DFT results

α-cristobalite SiO2(101) with a single-silanol density of 4.9 nm⁻², band of the bend of OH bonded to Si (mixed with the Si-O stretch of OH bonded to Si; motion of the slab's own bonds; one mode per cell) at the reacting site before the step O-H* + Hf(MeCp)2Me(OMe) → O-Hf(MeCp)Me(OMe)* + MeCpH, 1.6 nm² surface cell by r²SCAN+rVV10 (remark: not checked against measurements) => IR intensity per cell from the dynamic dipole normal to the surface 2.2 km/mol